Computed values

* clean W(110), surface W atom (bonded to 10 W, and to C of the adsorbate; level with the adsorbate-free surface's top heavy atom; one of 3 alike) beside reacted tricarbonyl(2,3-dimethylbutadiene)ruthenium (split into C8H10O2Ru (on W) and CO (on W)), adsorption density 0.88 nm⁻²: r²SCAN ΔSCF on r²SCAN+rVV10 geometries (remark: its lab check passed, but had no case like this; other products may be lower) W 4f7/2 core-level binding energy relative to E_F (calibrated against one experimental peak) 31.09 eV, XPS chemical shift of W 4f7/2 from the substrate component -0.30 eV, W 4f7/2 initial-state shift vs. the substrate line -0.14 eV, final-state component of the W 4f7/2 CLS (referenced to the substrate line) -0.16 eV